Compound; System; Functional; Remark; Result
amorphous SiO2 between TiN(001) electrodes with 1.7 more O per nm²; model's only N atom bonded to five Ti and one Si in the electrode in a stack; PBEsol on r2SCAN geometries; "atoms' shifts narrowly missed their lab check; one small model of the interface"; initial-state contribution to the N 1s binding energy shift, referenced to the average over atoms inside the electrode -0.26 eV
aqueous cleavage of the Si-O bond of Si(OH)3-OH by HF with H3PO4; 3 additional explicit water molecules, 1 M preassociated etchant, associative pathway; ωB97M-V/SMD//B3LYP-D4; "this method missed its lab check; in ωB97M-V/SMD it lies below a neighboring minimum, so is no barrier from that side"; free energy of the hydrogen-transfer transition state TS2 with respect to the isolated reactants at 25 °C 28.4 kJ mol⁻¹